Calculated properties

1. GaN (gallium nitride), complex of a substitutional calcium impurity at the gallium site and a vacant nitrogen site (CaGa–VN), charge +1, spin 1/2, about Cs symmetry, nucleus: Ga with 4 N at 1.92 to 1.99 Å, 5.31 Å from the atom with the most spin, mean of 2 alike: PBEsol on HSE06 geometries ⁶⁹Ga quadrupolar coupling constant C_Q 17.0 MHz, net spin within the atom's Voronoi cell 0.004 electrons
2. gaseous YH3, name: yttrium trihydride: binary-encounter-Bethe (BEB) theory on G0W0 levels//ωB97X-D3(BJ) (remark: not checked against measurements) total ionisation cross section σ_ion for 10 eV electrons 0.155 Å², total ionisation cross section σ_ion for 12 eV electrons 1.23 Å², total ionisation cross section σ_ion for 15 eV electrons 2.83 Å², total ionisation cross section σ_ion for 20 eV electrons 4.65 Å², total ionisation cross section σ_ion for 30 eV electrons 6.32 Å², total ionisation cross section σ_ion for 50 eV electrons 7.13 Å²
3. wurtzite AlN (space group P63mc), Zr on Al's site next to a vacancy of Al, charge -1, spin 1/2, about C1 symmetry, nucleus: Zr with 5 N at 1.93 to 2.52 Å, part of the defect, 4.27 Å from the atom with the most spin: HSE06 (remark: the isotropic part lacks core polarization) anisotropic component (A∥ − A_iso)/2 of the ⁹¹Zr hyperfine tensor -0.14 MHz
4. OH-terminated α-cristobalite SiO2(101) with 4.9 single Si-OH groups per nm², band of the O-H stretch of weakly hydrogen-bonded OH bonded to B (one mode per cell) at the reacting site before the step B-O-H* + HfCl4 → B-O-HfCl3* + HCl (earlier: BCl3 binds at O-H and loses Cl as HCl, then H2O replaces the grafted group's Cl with OH, releasing HCl (twice)), slab model with a cell area of 1.6 nm²: rev-vdW-DF2 (remark: such values missed their lab check in r2SCAN+rVV10) harmonic frequency ω 3599 1/cm
5. Co(Me-AMD)2/SiH4 thermal ALD process for CoSi2 on Si-terminated CoSi2(111), doses: 10 Pa for 2 s then 100 Pa for 10 s, with 5 s purges, Me-amd: N,N'-dimethylacetamidinate: a mean-field microkinetic model on optB88-vdW//rev-vdW-DF2 (worse than guessing on published processes) (remark: this model missed its lab check; growth from the precursor alone may be false; the precursor already loosens a ligand as it lands; the model has no sink for the precursor's carbon, so any that stays limits growth; no growth of CoSi2, with solid C favoured; that may be false, as this functional puts deposition too far uphill) net GPC (Co, 100 °C) 0.0052 atoms/nm², net GPC (Si, 100 °C) 0.0052 atoms/nm²
6. gas-phase dissociative electron attachment e⁻ + MnEt(CO)5 → Mn(CO)5⁻ + C2H5: ωB97M-V//ωB97X-D3(BJ) (remark: not checked against measurements; far from the other functionals; the double hybrid and the other functionals disagree) thermochemical threshold E_th(0 K) -0.41 eV
7. corundum (Al2O3), complex of a substitutional gallium impurity at the aluminum site and a vacant aluminum site (GaAl–VAl), spin-1/2 center with charge -2 and roughly C1 symmetry: r2SCAN on HSE06 geometries spin population summed over all Al atoms -0.02 electrons, spin population summed over all Ga atoms 0.00 electrons, spin population summed over all O atoms 1.02 electrons
8. elementary step *SiI3 → *SiI2 + *I on tetragonal-phase MoSi2(110) with mixed Mo/Si termination: optB88-vdW//rev-vdW-DF2 (remark: the same calculation in rev-vdW-DF2 missed its lab check) E_a from the adsorbed reactant 0.26 eV
9. diffusion of the interstitial C along the coincidence interface of Al3Sc(111) with Ru(0001), matched at 3:13 surface cells, rotated by 16.1°, Ru strained by 2.7% and 2.7%: PBEsol (remark: the same calculation in r2SCAN missed its lab check; an idealized interface) migration energy barrier in the [10-1] direction 1.63 eV, migration energy barrier in the [-12-1] direction 1.63 eV, minimum migration barrier over directions, relative to the bulk value -0.28 eV, migration barrier in the easiest direction minus the bulk's, plus the segregation energy -0.93 eV
10. near-interface In_Si in a-SiO2/a-InGaZnO4 (model 2), 4-coordinated site (all O) in amorphous SiO2, 3.0 Å away from interface 1: HSE06 (remark: one site in one model; a metastable level; involves a charge at which the stack's own anions bond to each other; this method missed its lab check) (+1/0) charge transition level above the VBM of amorphous InGaZnO4 0.99 eV, thermodynamic transition level (+1/0), energy below the conduction band minimum of amorphous InGaZnO4 1.63 eV, (+1/0) charge transition level above the VBM of amorphous SiO2 2.30 eV, thermodynamic transition level (+1/0), energy below the conduction band minimum of amorphous SiO2 5.17 eV
11. clean GaP(001) with the (2×4) mixed-dimer reconstruction, reaction Ga(C2H5)3(g) → Ga(C2H5)2* + C2H5* (dissociative adsorption; Ga(C2H5)2 goes to the P atom and C2H5 to the Ga atom) at the two atoms of one dimer (bare Ga and bare P), 2.36 nm² simulation cell: transition-state theory on HSE06-D3(BJ)//r2SCAN+rVV10 (remark: r2SCAN+rVV10 missed its lab check on barriers) log10 k (s⁻¹) for barrier crossing from the adsorbed state, 400 °C 10.0, log10 k (s⁻¹) for barrier crossing from the adsorbed state, 550 °C 10.6, log10 k (s⁻¹) for barrier crossing from the adsorbed state, 700 °C 11.0
12. cubic BN (F-43m) with Ge at 3.12% of the N positions and a dopant density of 2.7 × 10²¹ /cm³, non-SOC calculation, ordered array of charge-neutral dopants, undoped r2SCAN cell parameters, dopant point group 3m: HSE06 on r2SCAN geometries (remark: not checked against measurements; another form is close in energy, and other methods may prefer it) supercell magnetic moment per dopant atom 1 Bohr magnetons, μ(Ge) 0.30 Bohr magnetons, magnetic moment on the nearest neighbors of Ge 0.28 Bohr magnetons
13. trigonal Nb2N (niobium nitride) (space group P-31m), O_{i} migration: r2SCAN (remark: not checked against measurements) activation energy for migration in the (001) plane neglecting zero-point energy 1.73 eV, zero-point-corrected activation energy for migration in the (001) plane 1.70 eV
14. SiO2/4H-SiC(1-100) interface with one nearby C atom replaced by Si, 4-fold Si-coordinated site in 4H-SiC, 2.1 Å away from interface 2: r2SCAN (remark: one site in one model; includes a wider rearrangement of the stack; its depth differs with its charge; the same calculation in HSE06 missed its lab check) trap energy E_T − E_V for the +2/0 transition, with E_V of 4H-SiC 0.38 eV
15. Si3Ge (P-4m2) with P on 0.521% of the Si sites (1.9×10²⁰ cm⁻³), ordered alloy, periodic array of neutral dopants, site beside 4 Si, at the undoped r2SCAN lattice, site symmetry -42m, no spin-orbit coupling: r2SCAN (remark: not checked against measurements; another form is close in energy, and other methods may prefer it) energy of the conduction valley at 0.33 of the way from Γ to Z relative to the band edge in the undoped host 0.189 eV, Δ(E_valley − E_CBM) on doping for the conduction valley at fraction 0.33 from Γ toward Z -0.006 eV
16. monoclinic ZrO2, substitutional sulfur impurity at the oxygen site (SO), charge -1, spin 1/2, on the O site with 3 Zr at a mean 2.09 Å, about C1 symmetry, nucleus: Zr with 7 O at 2.03 to 2.32 Å, 4.0 Å from the atom with the most spin: PBEsol on HSE06 geometries net spin within the atom's Voronoi cell 0.035 electrons